Calculations on Al2Nb3Ti3C4 in P-3m1 (biaxially strained by +3% in the (0001) plane) with MACE-MPA-0 (machine-learned potential) yield an energy difference ΔE with respect to the unstrained lattice of 28.77 meV/atom and an average in-plane stress (tensile positive) of 11.03 GPa.
With PET-OMat-S (machine-learned potential), we obtain for Fe2CoNiB4 in Pm (-2% biaxial strain in the (001) plane) an energy difference ΔE with respect to the unstrained lattice of 8.296 meV/atom and an average in-plane stress (tensile positive) of -8.548 GPa.
Calculations on MoWTa in Fmm2 (biaxially strained by -0.8% in the (001) plane) with PET-OMat-S (machine-learned potential) yield an energy difference ΔE with respect to the unstrained lattice of 2.363 meV/atom and an average in-plane stress (tensile positive) of -2.892 GPa.
Calculations on anatase-type ZrO2 (biaxially strained by -1% in the (001) plane) with SevenNet-0 (machine-learned potential) yield an energy difference ΔE with respect to the unstrained lattice of 2.106 meV/atom and an average in-plane stress (tensile positive) of -2.279 GPa.
Calculations on Al5Ru3Mo3 in Cm (biaxially strained by -1.2% in the (001) plane) with PET-OMat-S (machine-learned potential) yield an energy difference ΔE with respect to the unstrained lattice of 3.136 meV/atom and an average in-plane stress (tensile positive) of -2.833 GPa.
With GFN1-xTB (tight binding), we obtain for AlIn2P2As in P3m1 (biaxially strained by -1.5% in the (0001) plane) an energy difference ΔE with respect to the unstrained lattice of 4.092 meV/atom and an average in-plane stress (tensile positive) of -1.820 GPa.
Calculations on MoHfN2 in P-3m1 (biaxially strained by -1% in the (10-10) plane) with MACE-MPA-0 (machine-learned potential) yield an energy difference ΔE with respect to the unstrained lattice of 3.346 meV/atom and an average in-plane stress (tensile positive) of -4.767 GPa.
Calculations on beta-Y2Si2O7 in C2/m (biaxially strained by -3% in the (100) plane) with PBEsol yield an energy difference ΔE with respect to the unstrained lattice of 13.79 meV/atom and an average in-plane stress (tensile positive) of -5.620 GPa.
With PET-MAD-S 1.6 (machine-learned potential), we obtain for ordered Ta0.5Nb0.5SbO5 in Pm (biaxially strained by -2.4% in the (001) plane) an energy difference ΔE with respect to the unstrained lattice of 15.81 meV/atom and an average in-plane stress (tensile positive) of -7.217 GPa.
Calculations on ordered Cd0.5Zn0.5Se0.5Te0.5 in R3m (biaxially strained by +1.6% in the (0001) plane) with revPBE+D3(BJ) yield an energy difference ΔE with respect to the unstrained lattice of 3.383 meV/atom and an average in-plane stress (tensile positive) of 1.363 GPa.
With PBEsol, we obtain for a sheet of C (+2% uniaxial strain in its plane, at right angles to a shortest lattice vector, other dimensions held) (remark: doubtful: the k-mesh, or the interpolation on it, may be too coarse) an energy difference ΔE with respect to the unstrained lattice of 10.33 meV/atom and a uniaxial stress as force per unit width (positive for tension) of 6.545 N/m.
Calculations on Sc3InAlN5 in I4mm (+3% biaxial strain in the (110) plane) with PBEsol yield an energy difference ΔE with respect to the unstrained lattice of 21.77 meV/atom and an average in-plane stress (tensile positive) of 9.953 GPa.
With MACE-MPA-0 (machine-learned potential), we obtain for Ni2CoFe in Cm (biaxially strained by +1% in the (001) plane) an energy difference ΔE with respect to the unstrained lattice of 2.007 meV/atom and an average in-plane stress (tensile positive) of 2.811 GPa.
Calculations on an isolated sheet of SnNiO2Cl2 (+1.5% uniaxial strain along the shortest lattice vector) with SevenNet-0 (machine-learned potential) yield an energy difference ΔE with respect to the unstrained lattice of 1.304 meV/atom and a uniaxial stress as force per unit width (positive for tension) of 1.232 N/m.
Calculations on SnCsIBr2 perovskite in P4/mmm (+2% uniaxial strain parallel to [110]) with LDA yield an energy difference ΔE with respect to the unstrained lattice of 1.010 meV/atom and a uniaxial stress σ (positive in tension) of 0.398 GPa.
Calculations on NiCoSi4 in R-3m (+3% uniaxial strain parallel to [0001]) with GFN1-xTB (tight binding) yield an energy difference ΔE with respect to the unstrained lattice of 4.728 meV/atom and a uniaxial stress σ (positive in tension) of 3.048 GPa.